Computed values

* non-crystalline InGaZnO4 formed by cooling at 3 kelvin per picosecond, In atom (bonded to 5 O; 2.97 Å from the defect) at interstitial H (charge +1; as a hydroxyl; nearest metals Zn at 2.4 Å, Zn at 2.5 Å, In at 2.6 Å, Ga at 2.9 Å and In at 3.0 Å): LAK on r²SCAN geometries (remark: such values missed their lab check, which had only other elements; a learned potential made the glass; includes a lasting rearrangement of the glass) quadrupole coupling constant C_Q of ¹¹⁵In 198 MHz